hcp Ru(0001) / 4 atomic planes of bcc Nb(110) / hcp Ru(0001) junction, bottom-up layer order, 11:9:11 surface meshes in the common cell, largest strain 0.2%, in-plane misorientation of close-packed rows 5° between layers 1 and 2 and 5° between layers 2 and 3 by r2SCAN meta-GGA (remark: this method missed its lab check; an idealized interface) -> Wad of the Nb/upper Ru interface 4.89 J/m^2
zircon-type ZrSiO4, Si-site In by r²SCAN with HSE06 band edges (remark: this method missed its lab check on levels) -> ZPL energy for electron capture by the 0 charge state 5.50 eV, relaxation energy E_rel (electron capture, initial charge 0) 1.02 eV, mean phonon energy of the q → q − 1 electron-capture transition with q = 0 48 meV, classical NMP barrier (e⁻ capture, initial charge state 0) 4.88 eV, photoluminescence linewidth at 300 K for recombination of a conduction-band electron with the defect in charge state 0 0.61 eV
aqueous cleavage of the Si-O bond of Si(OH)3-OB(OH)3⁻ (a cluster model of borosilicate glass) by two HF, 3 additional explicit water molecules, 1 M preassociated etchant, alternative associative pathway, not the lowest path found by ωB97M-V/C-PCM//B3LYP-D4 (remark: this method missed its lab check) -> activation free energy at 25 °C (largest rise from the reactants or any earlier minimum) 59.7 kJ/mol
clean (111) surface of iridium, Cl atom (bonded to W, and to Ir of the surface; Cl-W 2.78 Å, Cl-surface Ir 2.38 Å) of intact adsorbed WOCl4, surface coverage 0.98 nm⁻² by RPBE ΔSCF on r²SCAN+rVV10 geometries (remark: not checked against measurements; partly dissociated, with a bond stretched by over 18%; at best metastable, as a reacted form is lower) -> BE(Cl 2p3/2) + Φ(adsorbate-free surface) − BE(Cl 2p3/2, Cl bonded to W in WOCl4 gas) -2.76 eV
SiI3OC(CH3)(CHC(CH3)(O)) adsorbed on Ni/Si-terminated NiSi(010) (axes b < a < c) by optB88-vdW//rev-vdW-DF2 (remark: the same calculation in rev-vdW-DF2 missed its lab check on binding energies; a lower, chelated state may have been missed) -> free energy of adsorption with harmonic vibrational contributions at 200 °C and 10 Pa -1.24 eV, free energy of adsorption with harmonic vibrational contributions at 300 °C and 10 Pa -0.89 eV, free energy of adsorption with harmonic vibrational contributions at 400 °C and 10 Pa -0.55 eV
amorphous SiO2 with 4.1 OH/nm², band of the bend of OH bonded to Hf and Si (the lower in wavenumber of 2 such; one mode per cell) at the reacting site before the step (O)2HfCl2* + H2O → (O)2HfCl(OH)* + HCl (earlier: HfCl4 binds at O-H and loses Cl as HCl, then the grafted group loses Cl as HCl to another O-H), lateral cell size 1.5 nm² by HSE06-D3(BJ) (remark: not checked against measurements; one small patch, and a learned potential made the glass; less sure, as it couples to atoms that were held) -> infrared band strength per cell for out-of-plane polarisation 15 km/mol
beta-Si3N4 (P63/m), Bi on Si's site, charge -2, spin 1/2, about Cs symmetry, nucleus: Si with 4 N at 1.67 to 1.77 Å, 2.92 Å from the atom with the most spin, mean of 2 alike by HSE06 hybrid DFT -> atomic spin population (Voronoi partitioning) 0.022 electrons, s contribution to the site's PAW-sphere spin magnetisation 0.001 electrons, PAW-sphere p spin population of the atom 0.001 electrons, d contribution to the site's PAW-sphere spin magnetisation 0.004 electrons
gas-phase formation of Mo(CH3O)Br3 and HBr from MoBr4 and CH3OH by protonolysis by r²SCAN-D4//ωB97X-D3(BJ) (remark: the same calculation in ωB97M-V missed its lab check on transition metals' reaction enthalpies) -> 298 K reaction enthalpy 20.1 kJ/mol